ordered Sn0.375Si0.625 [P3m1, trigonal] was studied in PW91, where its mean density of states in a window of roughly ±0.2 eV centred on EF equals 0.069 states/eV per atom.